First-principles data

## Al2Si5C5N2 [R3m]
r²SCAN results
formation energy from the elements: -0.65 eV per atom

## VP2O6 [C2/c]
r2SCAN+U results
formation energy from the elements: -2.44 eV per atom

## Li2HoYMg2W2N8 [P1]
r²SCAN results
formation energy from the elements: -1.19 eV per atom

## ZrNb3In2C2 [P3m1]
r²SCAN results
formation energy from the elements: -0.60 eV per atom